DFT results

Task: estimate the DFT (PBEsol) result for Na2CoNiO4 (space group P-3m1).
Answer: a 2.914 Å, c-axis lattice parameter 10.39 Å, crystallographic density D<sub>x</sub> 4.948 g/cm³, average nearest-neighbor distance 2.041 Å, minimum first-shell coordination distance d<sub>min</sub> of O 1.932 Å and longest center-to-vertex distance in the O coordination polyhedron 1.955 Å

Task: estimate the DFT-LDA result for NaAgSe (space group #129) (+0.75% biaxial strain in the (001) plane).
Answer: a 4.162 Å, c-axis lattice parameter 7.045 Å, crystallographic density D<sub>x</sub> 5.711 g/cm³, average nearest-neighbor distance 2.783 Å, minimum first-shell coordination distance d<sub>min</sub> of Ag 2.726 Å and longest center-to-vertex distance in the Ag coordination polyhedron 3.167 Å

Task: estimate the DFT (PBE) result for In3Ga2AlN6 (space group Cm) (-1% uniaxial strain along [001]).
Answer: a 12.48 Å, unit-cell edge length b 3.378 Å, c-axis lattice parameter 7.993 Å, crystallographic density D<sub>x</sub> 6.066 g/cm³, average nearest-neighbor distance 2.012 Å and minimum first-shell coordination distance d<sub>min</sub> of N 1.902 Å

Q: What does DFT (PBE) give for Pt<sub>3</sub>NiGeSi<sub>3</sub> (space group #6) (-1.6% biaxial strain in the (001) plane)?
A: The a is 5.456 Å, the unit-cell edge length b is 3.534 Å, the c-axis lattice parameter is 6.148 Å, the crystallographic density D<sub>x</sub> is 11.22 g/cm³, the average nearest-neighbor distance is 2.392 Å and the minimum first-shell coordination distance d<sub>min</sub> of Pt is 2.356 Å.

Task: estimate the DFT (r2SCAN) result for Ta2NbN3 (space group P3) (-0.8% uniaxial strain along [11-20]).
Answer: a 5.217 Å, c-axis lattice parameter 5.827 Å, crystallographic density D<sub>x</sub> 12.08 g/cm³, average nearest-neighbor distance 2.080 Å, minimum first-shell coordination distance d<sub>min</sub> of Nb 2.044 Å and longest center-to-vertex distance in the Nb coordination polyhedron 2.185 Å

Task: estimate the DFT (PBEsol) result for Ti<sub>2</sub>N<sub>2</sub>O (space group #36).
Answer: a 10.01 Å, unit-cell edge length b 5.981 Å, c-axis lattice parameter 5.423 Å, crystallographic density D<sub>x</sub> 2.859 g/cm³ and average nearest-neighbor distance 1.841 Å

Task: estimate the DFT (PBE) result for Nb<sub>4</sub>AlC<sub>3</sub> MAX phase.
Answer: a 3.146 Å, c-axis lattice parameter 24.29 Å, crystallographic density D<sub>x</sub> 6.935 g/cm³, average nearest-neighbor distance 2.285 Å, minimum first-shell coordination distance d<sub>min</sub> of C 2.165 Å and longest center-to-vertex distance in the C coordination polyhedron 2.256 Å
In the lab, it shows a = 3.13, c = 24.12 Å and a density of 6.98 g/cm³.

Q: What does DFT-LDA give for Pd2Cu3 (space group P4/mmm)?
A: The a is 2.939 Å, the c-axis lattice parameter is 14.24 Å, the crystallographic density D<sub>x</sub> is 10.90 g/cm³, the average nearest-neighbor distance is 2.508 Å, the minimum first-shell coordination distance d<sub>min</sub> of Pd is 2.538 Å and the longest center-to-vertex distance in the Pd coordination polyhedron is 2.939 Å.

Task: estimate the DFT (r2SCAN) result for Mg<sub>3</sub>FeSi<sub>2</sub>O<sub>8</sub> (space group #26).
Answer: a 6.016 Å, unit-cell edge length b 4.750 Å, c-axis lattice parameter 10.23 Å, crystallographic density D<sub>x</sub> 3.554 g/cm³, average nearest-neighbor distance 1.754 Å and minimum first-shell coordination distance d<sub>min</sub> of Mg 2.049 Å

Q: What does DFT (r2SCAN) give for ordered Cu<sub>2</sub>Sb<sub>0.25</sub>As<sub>0.75</sub> (space group #38) (-1% biaxial strain in the (010) plane)?
A: The a is 3.783 Å, the unit-cell edge length b is 7.777 Å, the c-axis lattice parameter is 11.75 Å, the crystallographic density D<sub>x</sub> is 8.210 g/cm³, the average nearest-neighbor distance is 2.472 Å and the minimum first-shell coordination distance d<sub>min</sub> of Cu is 2.432 Å.

Q: What does DFT (PBEsol) give for theta-tantalum mononitride (space group #187) (at 9 GPa)?
A: The a is 2.902 Å, the c-axis lattice parameter is 2.854 Å, the crystallographic density D<sub>x</sub> is 15.56 g/cm³, the average nearest-neighbor distance is 2.201 Å, the minimum first-shell coordination distance d<sub>min</sub> of Ta is 2.201 Å and the longest center-to-vertex distance in the Ta coordination polyhedron is 2.201 Å.
Experiment gives TaN (B_h, P-6m2) at ambient pressure a = 2.936, c = 2.885 Å. Experiment gives TaN (hexagonal, P-62m) at ambient pressure a density of 14.1 g/cm³ (directly measured, not X-ray density).

Task: estimate the DFT (PBEsol) result for ordered Cs<sub>0.5</sub>K<sub>0.5</sub>F (space group #123).
Answer: a 4.042 Å, c-axis lattice parameter 5.694 Å, crystallographic density D<sub>x</sub> 3.749 g/cm³ and average nearest-neighbor distance 2.847 Å

Task: estimate the rev-vdW-DF2 result for PbSnBr<sub>2</sub>I<sub>2</sub> (space group #6).
Answer: a 7.690 Å, unit-cell edge length b 4.448 Å, c-axis lattice parameter 33.54 Å, crystallographic density D<sub>x</sub> 5.352 g/cm³, average nearest-neighbor distance 3.096 Å and conventional unit cell angle β 90.46 degrees

Task: estimate the DFT (PBEsol) result for γ-TiAl (space group P4/mmm).
Answer: a 2.796 Å, c-axis lattice parameter 4.029 Å, crystallographic density D<sub>x</sub> 3.945 g/cm³ and average nearest-neighbor distance 2.796 Å
In the lab, TiAl (tetragonal P4/mmm) shows a = 2.831, c = 4.067 Å (phase in multiphase Ta-doped Ti-Al alloy, XRD Rietveld refinement). In the lab, TiAl (γ, tetragonal, P4/mmm) shows a density of 3.84 g/cm³.

Q: What does DFT (PBEsol) give for Mn<sub>2</sub>CoNi (space group #47) (-2% biaxial strain in the (001) plane)?
A: The a is 2.408 Å, the unit-cell edge length b is 3.453 Å, the c-axis lattice parameter is 4.978 Å, the crystallographic density D<sub>x</sub> is 9.128 g/cm³, the average nearest-neighbor distance is 2.408 Å and the minimum first-shell coordination distance d<sub>min</sub> of Mn is 2.408 Å.

Q: What does DFT (PBE) give for CdHgZnS<sub>3</sub> (space group #156) (-1% biaxial strain in the (0001) plane)?
A: The a is 4.047 Å, the c-axis lattice parameter is 10.17 Å, the crystallographic density D<sub>x</sub> is 5.464 g/cm³, the average nearest-neighbor distance is 2.458 Å, the minimum first-shell coordination distance d<sub>min</sub> of Zn is 2.343 Å and the longest center-to-vertex distance in the Zn coordination polyhedron is 2.439 Å.

Q: What does DFT (PBEsol) give for LaScTa2O8 (space group Cm) (-0.75% biaxial strain in the (001) plane)?
A: The a is 14.84 Å, the unit-cell edge length b is 3.860 Å, the c-axis lattice parameter is 5.520 Å, the crystallographic density D<sub>x</sub> is 7.094 g/cm³, the average nearest-neighbor distance is 1.972 Å and the minimum first-shell coordination distance d<sub>min</sub> of Ta is 1.827 Å.

Task: estimate the DFT (PBEsol) result for ScVAs<sub>2</sub> (space group #166) (+1.6% biaxial strain in the (0001) plane).
Answer: a 3.780 Å, c-axis lattice parameter 17.46 Å, crystallographic density D<sub>x</sub> 5.666 g/cm³, average nearest-neighbor distance 2.590 Å, minimum first-shell coordination distance d<sub>min</sub> of V 2.554 Å and longest center-to-vertex distance in the V coordination polyhedron 2.554 Å

Q: What does DFT (r2SCAN) give for cubic perovskite calcium manganate (at 2.5 GPa)?
A: The a is 3.713 Å, the crystallographic density D<sub>x</sub> is 4.641 g/cm³, the average nearest-neighbor distance is 2.010 Å, the minimum first-shell coordination distance d<sub>min</sub> of Mn is 1.856 Å, the longest center-to-vertex distance in the Mn coordination polyhedron is 1.856 Å and the volumetric strain is -1.189 %.

Task: estimate the DFT (PBEsol) result for Ga<sub>2</sub>AlP<sub>2</sub>N (space group #156).
Answer: a 3.643 Å, c-axis lattice parameter 8.906 Å, crystallographic density D<sub>x</sub> 3.932 g/cm³, average nearest-neighbor distance 2.134 Å, minimum first-shell coordination distance d<sub>min</sub> of N 1.884 Å and longest center-to-vertex distance in the N coordination polyhedron 1.884 Å

Q: What does DFT (PBE) give for CsAuCuCl<sub>3</sub> (space group #40) (-0.8% uniaxial strain along [100])?
A: The a is 5.886 Å, the unit-cell edge length b is 14.05 Å, the c-axis lattice parameter is 9.239 Å, the crystallographic density D<sub>x</sub> is 4.345 g/cm³, the average nearest-neighbor distance is 2.547 Å and the minimum first-shell coordination distance d<sub>min</sub> of Cu is 2.264 Å.

Task: estimate the DFT (PBEsol) result for CoCuAl (space group #156).
Answer: a 2.623 Å, c-axis lattice parameter 6.006 Å, crystallographic density D<sub>x</sub> 6.937 g/cm³ and average nearest-neighbor distance 2.465 Å

Q: What does DFT (PBE) give for Ga<sub>2</sub>NP (space group #156)?
A: The a is 3.555 Å, the c-axis lattice parameter is 5.899 Å, the crystallographic density D<sub>x</sub> is 4.744 g/cm³, the average nearest-neighbor distance is 2.090 Å, the minimum first-shell coordination distance d<sub>min</sub> of N is 1.978 Å and the longest center-to-vertex distance in the N coordination polyhedron is 2.126 Å.

Q: What does DFT (PBE) give for In2AlP2As (space group P3m1) (+3% biaxial strain in the (0001) plane)?
A: The a is 4.286 Å, the c-axis lattice parameter is 10.02 Å, the crystallographic density D<sub>x</sub> is 4.097 g/cm³, the average nearest-neighbor distance is 2.516 Å, the minimum first-shell coordination distance d<sub>min</sub> of P is 2.375 Å and the longest center-to-vertex distance in the P coordination polyhedron is 2.611 Å.

Task: estimate the DFT (r2SCAN) result for HfTi<sub>6</sub>N<sub>7</sub> (space group #12) (-2.4% uniaxial strain along [001]).
Answer: a 13.27 Å, unit-cell edge length b 3.048 Å, c-axis lattice parameter 7.250 Å, crystallographic density D<sub>x</sub> 6.860 g/cm³, average nearest-neighbor distance 2.103 Å and minimum first-shell coordination distance d<sub>min</sub> of N 2.068 Å

Task: estimate the DFT (PBEsol) result for Rb<sub>4</sub>GaVF<sub>12</sub> (space group #164) (-3% uniaxial strain along [0001]).
Answer: a 5.934 Å, crystallographic density D<sub>x</sub> 3.805 g/cm³, average nearest-neighbor distance 2.047 Å, minimum first-shell coordination distance d<sub>min</sub> of Rb 2.671 Å, longest center-to-vertex distance in the Rb coordination polyhedron 2.971 Å and average lateral strain 0.356 %

Task: estimate the DFT (PBE) result for distrontium iridium tetroxide (Sr<sub>2</sub>IrO<sub>4</sub>) (space group #139) (at 6 GPa).
Answer: a 3.907 Å, c-axis lattice parameter 12.55 Å, crystallographic density D<sub>x</sub> 7.476 g/cm³, average nearest-neighbor distance 2.106 Å and mean Ir-site bond distance (CN = 6) 1.989 Å
When Sr2IrO4 (K2MgF4 type, I4/mmm) at ambient pressure is measured, a = 3.89, c = 12.92 Å.

Q: What does PBE+D3(BJ) give for Se2S (space group C2) (-3% biaxial strain in the (001) plane)?
A: The a is 6.688 Å, the unit-cell edge length b is 4.114 Å, the c-axis lattice parameter is 4.975 Å, the crystallographic density D<sub>x</sub> is 4.611 g/cm³, the average nearest-neighbor distance is 2.280 Å and the minimum first-shell coordination distance d<sub>min</sub> of Se is 2.280 Å.

Q: What does DFT (PBEsol) give for GaAlO3 (space group Cm) (-4.5% biaxial strain in the (001) plane)?
A: The a is 11.50 Å, the unit-cell edge length b is 2.849 Å, the c-axis lattice parameter is 5.949 Å, the crystallographic density D<sub>x</sub> is 5.087 g/cm³, the average nearest-neighbor distance is 1.817 Å and the minimum first-shell coordination distance d<sub>min</sub> of Ga is 1.815 Å.

Q: What does DFT (PBE) give for RuCo<sub>4</sub>Si<sub>10</sub> (space group #71) (+1.5% biaxial strain in the (001) plane)?
A: The a is 3.864 Å, the unit-cell edge length b is 5.584 Å, the c-axis lattice parameter is 18.69 Å, the crystallographic density D<sub>x</sub> is 5.088 g/cm³, the average nearest-neighbor distance is 2.335 Å and the minimum first-shell coordination distance d<sub>min</sub> of Co is 2.322 Å.

Task: estimate the DFT (PBE) result for Pb<sub>7</sub>S<sub>4</sub>Se<sub>3</sub> (space group #166) (+0.75% uniaxial strain along [0001]).
Answer: a 4.300 Å, c-axis lattice parameter 74.49 Å, crystallographic density D<sub>x</sub> 7.583 g/cm³, average nearest-neighbor distance 3.039 Å, minimum first-shell coordination distance d<sub>min</sub> of S 3.016 Å and longest center-to-vertex distance in the S coordination polyhedron 3.020 Å

Q: What does DFT (PBEsol) give for AgCu<sub>2</sub>AuSn<sub>2</sub> (space group #107) (at 4.5 GPa)?
A: The a is 4.038 Å, the c-axis lattice parameter is 12.56 Å, the crystallographic density D<sub>x</sub> is 10.86 g/cm³, the average nearest-neighbor distance is 2.641 Å, the minimum first-shell coordination distance d<sub>min</sub> of Cu is 2.602 Å and the longest center-to-vertex distance in the Cu coordination polyhedron is 2.855 Å.